Formula, Case, Method, Remark, Base-10 logarithm of the uptake rate on W(110) relative to SiO2 at 150 °C, Base-10 logarithm of the uptake rate on W(110) relative to SiO2 at 250 °C, Base-10 logarithm of the uptake rate on W(110) relative to SiO2 at 350 °C
clean (110) surface of tungsten in comparison with amorphous SiO2 bearing 4.1 OH per square nanometer, "initial uptake of (cyclopentadienyl)tris(dimethylamido)hafnium after the inhibitor trimethoxy(phenyl)silane (100 Pa; a layer with a one-molecule gap in each cell wherever it stays), p_precursor = 10 Pa", transition-state theory on optB88-vdW//r2SCAN+rVV10 (no better than guessing on published processes), "r2SCAN+rVV10 missed its lab check on sticking probabilities; first steps on ideal surfaces, not a film's selectivity; one patch of a glass that a learned potential made; the slab has a lower form; this approach missed its lab check on selectivity; uptake on W(110) may be too high", 0.0, -0.4, -1.9